Computed values

| Crystal | Case | Theory | Remark | Result |
|---|---|---|---|---|
| gaseous ZnEt2(py) | name: diethyl(pyridine)zinc | binary-encounter-Bethe (BEB) theory on Hartree-Fock orbitals with an ωB97M-V threshold | this method missed its lab check | total electron ionization (EI) cross-section maximum 26.2 Å² |
| the reaction SiHI2* → SiI2* + H* on Si-terminated Mo5Si3(110) | - | rev-vdW-DF2 | this method missed its lab check | barrier height from the adsorbed reactant to the transition state 0.65 eV |
| OH on Si-H-terminated α-cristobalite SiO2(101) (4.9 Si-H per nm²) | coverage 0.61 per nm², reacted: its O on 1 Si, H came loose from the slab, and in the surface 1 Si-H bond opened | RPBE-D3//r2SCAN+rVV10 | not checked against measurements; other products may be lower | ΔE_ads, reactive, from the gas phase (exothermic < 0) -1.55 eV |
| Cl interstitial in an Ru(0001)/amorphous Al2O3/Ru(0001) stack | separation of 2.0 Å from the electrode's top atomic plane facing interface 1, areal concentration 10.5×10¹³ cm⁻² | LAK | one site in one model | number of electrons transferred from the defect to the electrode (Bader) -0.50; QTAIM atomic charge of Cl -0.58 e |
| Co(CH2CHCH2)(CO)3 on the Si-terminated (111) surface of CoSi2 precovered with 8.1 H/nm² | slab area 1.49 × 10⁻¹⁴ cm² per cell | optB88-vdW//rev-vdW-DF2 | the same calculation in rev-vdW-DF2 missed its lab check on clean surfaces; the layer has a lower arrangement that the search missed | E_ads (negative if bound) -1.52 eV |
| zero-bias junction of FE ZrO2(001) (Pca2_1) with Ta-terminated TaC(111) on both sides | thickness: 8 cation planes, electrodes: TaC (B1) strained to the film, model: abrupt single-domain, P reference: cubic fluorite | PBEsol with a finer k-mesh on r2SCAN+rVV10 geometries | the same calculation in r2SCAN+rVV10 missed its lab check; includes any change in the interface's bonding | Δφ_Bn on switching P from pointing toward the electrode to pointing away from it -0.72 eV |
| sapphire (Al2O3) | Ta at an interstitial site (Ta_i), charge +1, spin 1, about S6 symmetry, nucleus: O with 4 Al at 1.84 to 1.98 Å, 4.29 Å from the atom with the most spin, mean of 6 alike | PBEsol on HSE06 geometries | - | ¹⁷O isotropic hyperfine coupling constant -0.92 MHz; uniaxial hyperfine constant b of the oxygen-17 nucleus (A∥ = a + 2b) -0.24 MHz; ∫(ρ↑ − ρ↓) dV over the atom's Voronoi cell 0.002 electrons |
| amorphous GaZnO_x (Ga/Zn = 5/1) | Ga atom (bonded to 4 O and 1 H; to 4 O without the defect; 1.75 Å from the defect) at interstitial H (charge -1; as H on metal; nearest metals Zn at 1.6 Å, Ga at 1.7 Å, Ga at 3.0 Å, Ga at 3.1 Å and Ga at 3.6 Å) | DFT-r2SCAN | such values missed their lab check; a learned potential made the glass; usually not the lowest form at this charge | nuclear quadrupole coupling constant C_Q of ⁷¹Ga -23.1 MHz; η (EFG) 0.26 |